At the PET-MAD-S 1.6 (machine-learned potential) level, Sc₃SiSe (space group P2₁/m, monoclinic) shows a bulk modulus of 72 GPa.
According to PBEsol, Ca₄YSe₅ (space group I4/m, tetragonal) has a bulk modulus of 59 GPa.